Computed values

Zn in place of Ga at the 180° domain wall on (21-30) in wurtzite GaN (an IDB* with a kink every 2½ cells, whose step moves those kinks, charge -1, one defect per 87 Å² of wall) was studied in HSE06 on r²SCAN+rVV10 geometries (remark: not checked against measurements; uncorrected for its images' field, which can attract the wall), where its binding energy to the wall (positive if they attract) equals 0.050 eV and its size of its energy difference between the two domains equals 0.001 eV.
The V_C–Be_C center in diamond (C) (charge -1, spin 1/2, about Cs symmetry, nucleus: C with 3 C at 1.51 to 1.53 Å and 1 Be at 1.74 Å, 4.02 Å from the atom with the most spin) was studied in DD-PBE0 on HSE06 geometries, where its isotropic ¹³C hyperfine coupling a equals 40.8 MHz, its axial ¹³C hyperfine coupling b (A∥ = a + 2b) equals 8.27 MHz and its net spin on the atom (in its Voronoi cell) equals 0.067 electrons.
Within r²SCAN+rVV10, the etch step (*O)3Si(OH) + H2O(g) + H2O(g) → (*O)2Si(OH)2 + *OH + H2O(g) (H2O breaking the Si-O back bond, with a second H2O as the proton's relay) on α-cristobalite SiO2(101) with 4.9 NH2 per nm² (1.63 nm² cell) (remark: not checked against measurements; the surface is metastable, as it has a lower form) is found to have a co-adsorption energy of both molecules before reaction (negative if bound) of -1.24 eV, a reaction energy (from the separated reactants to the separated products) of 0.47 eV, a reaction energy (from the separated reactants to the separated products, at the best site found) of -0.14 eV and a reaction energy (from the separated reactants to the adsorbed products, before desorption) of 0.02 eV.
The O_F–La_Ca center in fluorite CaF2 (charge 0, atom: O with 1 La at 2.17 Å, 3 Ca at 2.31 Å and 3 F at 2.81 to 2.82 Å, part of the defect) was studied in PBEsol ΔSCF on r²SCAN geometries (remark: such values missed their lab check), where its core-level O 1s binding-energy shift (relative to O on F's site at charge -1) equals 1.32 eV.
A Ga_Ni center in cubic Ni3Si (Pm-3m, No. 221) (chemical potentials bounded by the elemental phases or spontaneous vacancy formation, competing compounds not considered) was studied in r²SCAN (remark: not checked against measurements), where its solution energy (Ni-rich, Ga from bulk Ga) equals 0.16 eV and its solution energy (Si-rich, Ga from bulk Ga) equals -0.42 eV.
Within optB88-vdW//rev-vdW-DF2, the reaction Si3H8* → SiH3SiH2SiH2* + H* on Si-terminated C54-TiSi2(111) precovered with 15.4 F per nm² (1.36 nm² cell) (remark: the same calculation in rev-vdW-DF2 missed its lab check on clean surfaces' barriers; the surface itself rearranges; the layer rearranges into a lower form than its reference; an adsorbed state may be short-lived; it may split as it lands; the layer has a lower arrangement that the search missed; counts from the reactant's rearranged layer; may include a further rebuilding of the surface) is found to have an activation barrier from the adsorbed reactant of 1.49 eV.
Within PBEsol ΔSCF on r²SCAN+rVV10 geometries, an N atom (in C2H6N; bonded to 2 C, and to Ir of the surface) of the adsorbed product of the step Ti(NMe2)3* → Ti(NMe2)2* + NMe2* (earlier: Ti(NMe2)4 dissociates at its bond to NMe2) on clean Ir(111) surface (surface coverage 0.98 nm⁻²) (remark: not checked against measurements; the product may have lower forms) is found to have a core-level N 1s binding-energy shift (relative to N bonded to 2 C and Ti in gaseous Ti(NMe2)4, after adding the adsorbate-free surface's work function) of 0.28 eV.
hydrolysis of the Si–N bond in the silicon nitride cluster model Si(NH2)3-NH2 by water in aqueous solution (associative mechanism in pure water, 6 extra explicit H2O, alternative to the lowest-energy path found) was studied in LC-ωPBE-D3(BJ)/SMD//B3LYP-D4 (remark: this method missed its lab check; ωB97M-V's Si-N barriers are far below those from measured etch rates), where its Gibbs energy barrier at 25 °C (largest rise from the reactants or any minimum reached first) equals 69.5 kJ/mol.